Calculated properties

Crystal & Symmetry & Case & experimental value & Theory & Formation energy [eV atom⁻¹] \\
\hline
stannite SnCdCu$_{2}$S$_{4}$ & I$\bar{4}$2m & - & - & r²SCANh & -0.56 \\
orthorhombic MoSe & Pnma & - & MoSe (phase not stated): formation enthalpy = -0.4132 eV/atom (298 K, fluorine combustion calorimetry) & r²SCAN+rVV10 & -0.17 \\
trigonal WCu$_{3}$Se$_{5}$ & P$\bar{3}$ & - & - & r²SCAN+rVV10 & -0.31 \\
triclinic Cu$_{2}$Se & P$\bar{1}$ & ISPIN = 1 & Cu2Se (phase not stated): formation enthalpy = -59.4 kJ/mol (298 K) & r²SCAN+rVV10 & -0.11 \\
triclinic AgSbTe & P$\bar{1}$ & - & - & r²SCAN+rVV10 & -0.02 \\
monoclinic Ni$_{2}$Ge$_{3}$O$_{12}$C$_{2}$ & C2/m & - & - & HSE & -1.45 \\
rhombohedral Ir$_{2}$Ba$_{3}$O$_{9}$ & R$\bar{3}$c & - & - & r²SCAN & -1.92 \\
monoclinic ZnGeF$_{4}$ & P2$_{1}$ & - & - & r²SCAN & -2.37 \\
Ca3CTe & I4/mmm & - & - & r²SCAN & -0.61 \\
triclinic NbCo$_{2}$SrN$_{3}$ & P1 & - & - & r²SCAN & -0.48 \\
triclinic NbCuO$_{4}$ & P$\bar{1}$ & - & - & r²SCAN & -1.85 \\
monoclinic FeMgCuO$_{3}$ & P2/m & - & - & r²SCAN+U & -1.85 \\
MnTh2CN2 & Immm & - & - & r²SCAN & -1.19 \\
NaBi2 & C2/m & - & - & r²SCAN+rVV10 & -0.21 \\
hexagonal Ga$_{4}$Sc$_{2}$FeCu$_{5}$O$_{13}$ & P$\bar{6}$m2 & - & - & r²SCAN+U & -1.96 \\
hexagonal Ni$_{3}$CoScAs$_{4}$ & P6$_{3}$/mmc & - & - & r²SCAN+rVV10 & -0.28 \\